DFT results

compound & space group & theory & polycrystalline shear modulus in the Voigt-Reuss-Hill approximation [GPa] & isotropic Young's modulus in the Voigt–Reuss–Hill (VRH) scheme [GPa] & ν (Hill average) & v_L (polycrystal) [km s⁻¹] & transverse acoustic velocity v_T in polycrystalline form [km s⁻¹] & θ_D from the mean sound velocity [K] \\
\hline
orthorhombic Pd1 Sc1 Y1 & No. 62 & MACE-MPA-0 (machine-learned potential) & 21.58 & 58.63 & 0.358 & 4.131 & 1.942 & 228.0 \\